Crystal; Symmetry; Method; Remark; net magnetization [Bohr magnetons per atom]
LaPd2Cu; Pnma; r2SCAN; -; 0.00
NiIr16Si15; Cm; r2SCAN; the magnetic order is undecided; 0.04
Sr2Zn2Al; Immm; r2SCAN; -; 0.00
Pr2Al3Si; Pmm2; r2SCAN; 4f moments left out; 0.00